Computed values

r2SCAN+rVV10 gives an isolated slab with 5 metal-atom layers built from bulk ferroelectric Pca21 HfO₂ in the (111) orientation (polar axis c, with 1 × (O replaced by N on the positive face and H⁺ added on the negative face) per 45 Å² cell) (remark: not checked against measurements; sensitive to the arrangement of H) a vacuum level of the positively polarized surface relative to the negatively polarized surface of 0.46 eV.

r2SCAN on r2SCAN+rVV10 geometries predicts that a free-standing (111) film of 5 cation layers cut from polar orthorhombic (Pca21) ZrO2 (polar axis c, with 4 H2O taken up on each face per 46 Å² cell) (remark: not checked against measurements; some molecules are loosely bound and turn easily; sensitive to the arrangement of H) has a vacuum level of the positively polarized surface relative to the negatively polarized surface of -1.24 eV.

PBEsol on r2SCAN+rVV10 geometries gives an isolated slab with 8 metal-atom layers built from bulk ferroelectric Pca21 Hf₀.₅Zr₀.₅O₂ in the (101) orientation (polar axis c, Hf and Zr in alternate planes, with 1 × (O replaced by N on the positive face and H⁺ added on the negative face) per 37 Å² cell) (remark: not checked against measurements; sensitive to the arrangement of H) a vacuum level of the positively polarized surface relative to the negatively polarized surface of 0.70 eV.